Crystal & Symmetry & System & Method & Result \\
\hline
ordered Ta$_{0.25}$Nb$_{0.75}$Co & I4mm & - & PBEsol & near-Fermi-level density of states (DOS, window half-width ≈ 0.4 eV) 1.163 states/eV per atom \\
Zr8NiPtAlGa & P4 & 2 + 2 superlattice & r2SCAN & near-Fermi-level density of states (DOS, window half-width ≈ 0.4 eV) 1.172 states/eV per atom \\
LiPdAu & P$\bar{4}$m2 & (2,2) superlattice & PBEsol & near-Fermi-level density of states (DOS, window half-width ≈ 0.4 eV) 0.413 states/eV per atom \\
Ta$_{2}$Ni$_{3}$ & P4/nmm & - & MGGAC & near-Fermi-level density of states (DOS, window half-width ≈ 0.4 eV) 0.473 states/eV per atom \\
Au$_{2}$In$_{2}$Sb & P$\bar{3}$m1 & - & PBEsol & near-Fermi-level density of states (DOS, window half-width ≈ 0.4 eV) 0.396 states/eV per atom \\
Ti$_{6}$WIr$_{5}$ & Cmmm & - & PBEsol & near-Fermi-level density of states (DOS, window half-width ≈ 0.4 eV) 0.863 states/eV per atom \\
Pt6AgAu & P4/mmm & 2 + 2 superlattice & TM & near-Fermi-level density of states (DOS, window half-width ≈ 0.4 eV) 0.961 states/eV per atom \\
CaMgLa$_{2}$Ga$_{8}$ & P$\bar{4}$m2 & (1,1) superlattice & rev-vdW-DF2 & near-Fermi-level density of states (DOS, window half-width ≈ 0.4 eV) 0.572 states/eV per atom \\
AlB2-type magnesium diboride & P6/mmm & - & r2SCAN & near-Fermi-level density of states (DOS, window half-width ≈ 0.4 eV) 0.214 states/eV per atom \\
SrCaAgMg & P$\bar{1}$ & (2,2) superlattice & vdW-DF-cx & near-Fermi-level density of states (DOS, window half-width ≈ 0.4 eV) 0.766 states/eV per atom \\
AlAg & P$\bar{6}$m2 & (3,3) superlattice & MVS & near-Fermi-level density of states (DOS, window half-width ≈ 0.4 eV) 0.311 states/eV per atom \\
RhCo$_{4}$ & I4/m & - & PBEsol & near-Fermi-level density of states (DOS, window half-width ≈ 0.4 eV) 1.336 states/eV per atom; spin polarisation in the vicinity of the Fermi level -36.90 %; highest spin magnetic moment among all atomic sites 1.702 μB \\
niobium(IV) sulfide (NbS$_{2}$) & R$\bar{3}$m & - & LDA (VWN) & near-Fermi-level density of states (DOS, window half-width ≈ 0.4 eV) 0.530 states/eV per atom \\
Co$_{6}$NiPt & P4/mmm & (2,2) superlattice & r2SCAN & near-Fermi-level density of states (DOS, window half-width ≈ 0.4 eV) 0.861 states/eV per atom; spin polarisation in the vicinity of the Fermi level -67.36 %; highest spin magnetic moment among all atomic sites 2.072 μB \\
CaRhSi & P4/nmm & - & WC & near-Fermi-level density of states (DOS, window half-width ≈ 0.4 eV) 0.537 states/eV per atom \\
W$_{2}$BC$_{2}$ & Imm2 & - & r2SCAN+rVV10 & near-Fermi-level density of states (DOS, window half-width ≈ 0.4 eV) 0.405 states/eV per atom \\